When H2 adsorbed on a full inhibitor layer of acetic acid (bound by AcOH + OH* → C2H3O2* + H2O; 3.4 per nm²) on a-SiO$_2$ slab with 4.1 surface OH per nm² (simulation cell cross-section 1.45 nm²) is calculated with transition-state theory on ωB97M-V//r2SCAN+rVV10 (remark: r2SCAN+rVV10 missed its lab check on layers' densities and losses; one patch of a glass that a learned potential made; the slab has a lower form), the E$_a$(molecular desorption, 250 °C) in the Arrhenius rate law is 0.02 eV, the log10 of the rate coefficient for molecular desorption in s⁻¹ at 150 °C is 12.6, the log10 of the rate coefficient for molecular desorption in s⁻¹ at 250 °C is 12.6, the log10 of the rate coefficient for molecular desorption in s⁻¹ at 350 °C is 12.7 and the log10 of the rate coefficient for molecular desorption in s⁻¹ at 450 °C is 12.7.